DFT (r2SCAN) predicts that an O atom (bonded to 1 In, 1 Ga and 1 Zn; 2.38 Å from the defect) at an O vacancy holding one H (charge +1; as H on metal; the missing O was bonded to 3 In and 1 Ga; nearest metals Ga at 1.9 Å, In at 2.3 Å, In at 2.4 Å, In at 2.5 Å and In at 3.0 Å) in amorphous InGaZnO4 of low density (5.53 g/cm³) (remark: such values missed their lab check; a learned potential made the glass) has a quadrupole coupling C_Q of ¹⁷O of 4.57 MHz and a field-gradient asymmetry η of 0.64.